First-principles data

Within r2SCAN+D3(BJ), Sn3S2Te4 [P3m1] is found to have a mean density of states in a window of roughly ±0.2 eV centred on EF of 0.211 states/eV per atom.
Heusler AlCu2Ti (ε_biax = +2.4% in the (111) plane) was studied in HSE03, where its mean density of states in a window of roughly ±0.2 eV centred on EF equals 0.359 states/eV per atom and its ⟨vF⟩ equals 6.112 10⁵ m/s.
Within DFT-r2SCAN, SnCdPb2Te4 [Imma] (Imma ordering, 46% unlike pairs) is found to have an E_form of -0.41 eV atom⁻¹.
Within DFT-r2SCAN, Bi2ZrTi3P2 [P3m1] (same cell size and shape as Hf3ZrBi2P2) is found to have a second-order elastic constant C33 of 129.8 GPa, a second-order elastic constant C44 of 65.08 GPa, a Voigt-Reuss-Hill Poisson ratio ν_VRH of 0.214, a longitudinal wave speed cL in a polycrystal of 4.512 km s⁻¹, a transverse sound velocity vt of the polycrystalline aggregate of 2.723 km s⁻¹ and a ΘD (elastic) of 322.6 K.
Within DFT-PBEsol, WCuS4 [P2/c] is found to have a mean density of states in a window of roughly ±0.4 eV centred on EF of 0.517 states/eV per atom.
Within HSE06+D3, Bi2Sb4SeTe8 [Cm] (ε_biax = +1.2% in the (001) plane) is found to have an average volume per atom of 32.8 Å3/atom.
Within DFT-PBEsol, NiNb2Ta8 [C2/m] is found to have an average volume per atom of 17.0 Å3/atom.
Within DFT-r2SCAN, Al4Ta2Sc [I4/mmm] is found to have a mean density of states in a window of roughly ±0.2 eV centred on EF of 0.366 states/eV per atom.
TiP2O6F2 [P-3m1] was studied in rev-vdW-DF2, where its calculated direct gap Eg,dir equals 2.332 eV.
Mn3CrHf2 [R-3m] (ε_biax = +2.4% in the (10-10) plane) was studied in AM05, where its magnetization M equals 0.32 Bohr magnetons per atom.
Within DFT-r2SCAN, chromium monotelluride [I-4m2] (remark: not the ground state) is found to have a theoretical density of 5.452 g cm⁻³, a mean nearest-neighbour distance of 2.735 Å, a lattice parameter a of 5.023 Å, a c-axis lattice parameter of 4.337 Å and an average distance from the Cr site to its 4 nearest neighbors of 2.735 Å.
cubic nickel diphosphide [Pa-3] was studied in DFT-r2SCAN, where its theoretical density equals 4.989 g cm⁻³, its mean nearest-neighbour distance equals 2.203 Å, its lattice parameter a equals 5.436 Å and its average distance from the Ni site to its 6 nearest neighbors equals 2.272 Å. As measured, it has a density of 4.7 g/cm³ (pyrite) and a = 5.471 Å (pyrite, single crystal).